Simulation summary

r2SCAN+rVV10 on rescaled rev-vdW-DF2 geometries gives substitutional Zn at the Cu site 3.5 Å below the Al-terminated θ-CuAl$_{2}$(001) surface (remark: the same calculation in rev-vdW-DF2 missed its lab check on pure metals) an E$_{sub}$ (Zn replacing Cu, solid Zn and Cu as references) of 0.68 eV. PBE0-D3(BJ)//ωB97X-D3(BJ) predicts that the gas-phase dissociative ionization e⁻ + TaCl3(NH2) → TaCl2(NH2)⁺ + Cl + 2 e⁻ (remark: not checked against measurements) has a thermochemical threshold E$_{th}$(0 K) of 11.37 eV. rev-vdW-DF2 predicts that the reaction Rh(PF3)* → Rh* + PF3* on Si-terminated MnP-type RhSi(011) (axes b < a < c) has a breaking Rh-P bond distance at the TS of 3.70 Å, a magnitude of the imaginary frequency at the transition state in the rigid-slab approximation of 60 cm⁻¹, a Q$_{ads}$^TS (Bader, net) of -0.73 e and a ZPVE correction to the forward barrier height of -0.03 eV. r2SCAN on r2SCAN+rVV10 geometries predicts that a free-standing (001) slab of tetragonal (P42/nmc) HfO$_{2}$ with 6 cation layers (indexed on a 3.6 × 3.6 × 5.2 Å cell, with 2 H2O taken up on each face per 25 Å² cell) (remark: not checked against measurements) has a bulk energy of the parent phase with respect to monoclinic P21/c bulk of 147.5 meV per cation. RPBE gives the Σ11 (113)[1-10] symmetric tilt grain boundary in fcc Cu (pulled along its normal at 0 K with the lateral lattice held, 22-site bicrystal 2.5 Å across at its narrowest with boundaries 12 Å apart, 450 eV cutoff, strain counted from the clean bicrystal's length, tension positive) a normal traction at 18% strain of 16.3 GPa, a normal traction at 19.5% strain of 16.8 GPa and a normal traction at 20.25% strain of 17.0 GPa. r2SCAN ΔSCF predicts that a Zn atom (neighbours O at 1.94, 2.04, 2.07, 2.11 and 2.24 Å; nearest metal Zn at 2.78 Å) in In-Ga-Zn oxide (amorphous, 2:1:2 metal atomic ratio) (defect-free, quenched sample 3) (remark: not checked against measurements; a learned potential made the glass) has an E$_{B}$(Zn 2p) − ⟨E$_{B}$(Zn 2p, defect-free film)⟩ of -0.09 eV. HSE06 (relaxed in HSE06) gives a substitutional chlorine impurity (Cl_O) in amorphous InGaZnO$_{4}$ prepared by melt quenching at 3 K/ps (at an O site originally bonded to Zn at 1.98 Å, In at 2.15 Å, In at 2.17 Å, In at 2.19 Å) (remark: a learned potential made the glass; not checked against measurements; one site in one model) a reaction energy E$_{r}$ for occupying the vacant O site from ½Cl$_{2}$ (charge state going from 0 to +1, electron chemical potential at the CBM, negative if downhill) of -1.80 eV and a reaction energy E$_{r}$ for occupying the vacant O site from ½Cl$_{2}$ (charge state going from +2 to +1, electron chemical potential at the CBM, negative if downhill) of -1.29 eV. hybrid DFT (HSE06) gives the Sn$_\text{Sc}$ defect in monoclinic ordered Sc$_{0.125}$Al$_{0.875}$N (Cm, No. 8) (an ordered alloy) (remark: this method missed its lab check) a highest stable defect charge state of 1 e and a lowest stable charge state of -1 e.